Calculated properties

Compound  Space group  Method  Compression modulus [GPa]  measured
antiperovskite Mn₃CuN  Pm-3m  DFT (r2SCAN)  133  -
Ga₇GeAs₃S₄  R3m  r²SCAN+rVV10  64  -
Mg₈Ni₃Mn₂O₁₃  P-1  r²SCAN+U  175  -
KAu₈Ga₁₄  P-3m1  r²SCAN+rVV10  68  -
dimorphite (As4S3)  Pnma  r²SCAN+rVV10  12  bulk modulus 17 GPa (dimorphite, static compression)
Hf2Ir  Fd-3m  DFT (r2SCAN)  167  -
PbBiFeHfO₆  R3  r²SCAN+U  113  -
Ir₃Si₂  P-3m1  DFT (r2SCAN)  264  -
YGa₂Al₂  I4/mmm  DFT (r2SCAN)  84  -
V₃B₇O₁₃I  F-43c  r²SCAN+U  166  -
Li2CrO3  C2/m  r²SCAN+U  131  -
Cs₂GaSb₂  Pnma  r²SCAN+rVV10  17  -
YBiTeO6  P212121  DFT (r2SCAN)  89  -
KGa₃SnP₄  P3m1  r²SCAN+rVV10  61  -
PbThMo₁₀Re₂Se₆S₁₀  P-1  DFT (r2SCAN)  86  -
Rh₇As₅Se₁₁  R3  DFT (r2SCAN)  116  -
IrPd₂Ag  R-3m  DFT (r2SCAN)  195  -
Ho₃AsSeS  C2/m  r²SCAN+rVV10  94  -
LiCuO  I4/mmm  DFT (r2SCAN)  80  -
Ta₉RhSb₂  P-3c1  r²SCAN+rVV10  211  -
V₃N  P2₁  DFT (r2SCAN)  243  -
Ni2Be3Si  R-3m  DFT (r2SCAN)  171  -
Zr₂NbTe₇  I4/mmm  r²SCAN+rVV10  87  -
NaWO3  Pm-3m  DFT (r2SCAN)  231  -